First-principles data

Q: What does a collision-limit estimate on ωB97M(2)//PBE0-D3(BJ) give for the gas-phase reaction FeCpCl(CO)2 → FeCl(CO)2 + Cp (remark: not checked against measurements; far from the other functionals; a ground state's spin is unsure)?
A: The log10 of an upper bound on the high-pressure rate constant in s⁻¹ at 200 °C is -28.7, the log10 of an upper bound on the high-pressure rate constant in s⁻¹ at 300 °C is -19.8 and the log10 of an upper bound on the high-pressure rate constant in s⁻¹ at 400 °C is -13.6.

Q: What does rev-vdW-DF2 give for Co/Si-terminated CoSi(100) with one Co atom 0.1 Å below the surface replaced by Ta (remark: this method missed its lab check on pure metals; the clean slab may be magnetic)?
A: The reaction energy for substituting Ta for Co, consuming solid Ta and forming ferromagnetic solid Co is 1.63 eV.

Task: estimate the PBEsol + Boltzmann transport result for titanium adsorption system on fcc copper (110) with one adsorbed atom per cell (surface area per cell: 108 Å²) (remark: the same calculation in r2SCAN missed its lab check; a lower electronic state was found but not used).
Answer: degree of diffuse electron scattering, 1 - p (0 when purely specular) 0.474, direction-averaged (ρ − ρ<sub>bulk</sub>)·d per surface of a thick film 6.22 μΩ cm nm, (ρ<sub>film</sub> − ρ<sub>0</sub>)·t/2 for a thick film with two identical surfaces, j ∥ [1-10] 4.84 μΩ cm nm, (ρ<sub>film</sub> − ρ<sub>0</sub>)·t/2 for a thick film with two identical surfaces, j ∥ [001] 7.60 μΩ cm nm, diffuse scattering cross section per defect 39.4 Å² and added resistivity × thickness versus the clean surface, scaled to one defect per nm² 5.16 μΩ cm nm

Q: What does PBEsol ΔSCF on r²SCAN geometries give for a Ti atom (bonded to 5 N at 2.05 to 2.16 Å and 1 O at 2.24 Å; bonded to the added O; 2.3 Å into the electrode from the electrode's outer plane that the polarization points towards) at O on N's site (1.1 Å into the electrode from the electrode's outer plane that the polarization points towards) in a stack of orthorhombic Hf<sub>0.5</sub>Zr<sub>0.5</sub>O<sub>2</sub> thin film between (111)-oriented TiN electrodes, with 5.6 additional oxygen atoms per square nanometer (remark: atoms' shifts narrowly missed their lab check; one small model of the interface; the oxide has a head-to-head domain wall)?
A: The Ti 2p3/2 binding energy relative to the Fermi level, calibrated to one measured line is 455.68 eV, the ΔE<sub>B</sub>(Ti 2p) relative to the electrode-interior average without the defect is 0.09 eV, the initial-state contribution to the Ti 2p core-level shift relative to the mean line position inside the electrode without the defect is 0.11 eV and the Ti 2p CLS, final-state part (ref. electrode interior mean, no defect) is -0.02 eV.

Q: What does DFT (PBEsol) give for Ga,Nb-codoped polar orthorhombic HfO<sub>2</sub> (Pca2₁) with 12.5% Ga and 12.5% Nb on the cation sites (0 GPa, Hf<sub>24</sub>Ga<sub>4</sub>Nb<sub>4</sub>O<sub>64</sub> quasirandom supercell, single configuration, single domain, 1-axis on the long axis, 3-axis on the polarization vector as defined from cubic fluorite) (remark: not checked against measurements)?
A: The second-order elastic constant C11 is 255 GPa, the second-order elastic constant C22 is 352 GPa, the second-order elastic constant C33 is 369 GPa, the second-order elastic constant C23 is 122 GPa, the second-order elastic constant C13 is 71 GPa and the second-order elastic constant C12 is 91 GPa.

Task: estimate the RPBE//rev-vdW-DF2 result for an adlayer of atomic Cl on Si-terminated tetragonal WSi2(112) (1.24 nm² cell) (remark: not checked against measurements; the surface itself rearranges; may be far too high, as forms that rebuild the surface were set aside).
Answer: E<sub>form</sub> per adsorbate (mean, 12.9 nm⁻², Cl<sub>2</sub>(g) reference) -1.00 eV and E<sub>form</sub> per adsorbate (mean, 14.5 nm⁻², Cl<sub>2</sub>(g) reference) -0.32 eV

Q: What does ωB97M-V//PBE0-D3(BJ) give for the gas-phase reaction Al(MeCp)Cl2 → AlCl2 + MeCp (remark: not checked against measurements)?
A: The ΔH_298K of reaction is 343.3 kJ/mol.

Task: estimate the DLPNO-CCSD(T)/CBS//B3LYP-D4 plus ωB97M-V/SMD solvation result for the aqueous oxidation of the Ge-Si bond of GeH3-SiH3 (a cluster model of SiGe) by H2O2 (3 further explicit waters, etchant at 1 mol/L, multistep oxidation) (remark: this method missed its lab check).
Answer: ΔG of the reactant complex vs. separated reactants (25 °C) 27.4 kJ/mol, Gibbs free energy of the intermediate (bond intact) relative to the separated reactants at 25 °C 118.7 kJ/mol, Gibbs energy of the second transition state relative to the separated reactants (Ge-O forms, Ge-Si breaks, O-O breaks and H transfer, 25 °C) 142.2 kJ/mol and G(product complex) − G(separated reactants) at 25 °C -407.1 kJ/mol

Q: What does ωB97M-V//PBE0-D3(BJ) give for the gas-phase reaction GaH2Et → GaH + C2H6 (remark: not checked against measurements)?
A: The single-step barrier height in enthalpy at 298 K is 237.7 kJ/mol, the one-step activation free energy at 298 K and 1 bar is 241 kJ/mol, the one-step activation free energy at 500 K and 1 bar is 242 kJ/mol and the one-step activation free energy at 700 K and 1 bar is 244 kJ/mol.

Task: estimate the HSE06 hybrid DFT result for Fe on Ti's site in anatase TiO2 (I41/amd) (charge -2, spin 2, about D2d symmetry, nucleus: O with 2 Ti at 1.83 to 1.91 Å and 1 Fe at 2.04 Å, 2.04 Å from the atom with the most spin, mean of 4 alike).
Answer: principal component of A(¹⁷O) with the smallest absolute value -11.6 MHz, ¹⁷O principal hyperfine coupling constant (middle by magnitude) -12.0 MHz, ¹⁷O A-tensor eigenvalue of largest magnitude -15.3 MHz and core spin-polarisation contribution to A<sub>iso</sub>(¹⁷O) 0.93 MHz

Task: estimate the ωB97M-V//ωB97X-D3(BJ) result for gaseous SiH(OMe) (name: hydrido(methoxo)silicon).
Answer: ground-state multiplicity 1

Q: What does r2SCAN meta-GGA give for interstitial Zn in wurtzite AlN (P63mc) (in the lowest form on its migration path) (remark: a rival form or path lies close; not checked against measurements)?
A: The lowest eigenvalue of the elastic dipole tensor in charge state 0 (positive for lattice expansion) is 12.6 eV, the second-largest principal component of the elastic dipole tensor for charge state 0 (positive if the defect expands the lattice) is 20.0 eV and the P<sub>1</sub> in the 0 charge state (elastic dipole principal values ordered P<sub>1</sub> ≥ P<sub>2</sub> ≥ P<sub>3</sub>, positive for dilatation of the crystal) is 34.4 eV.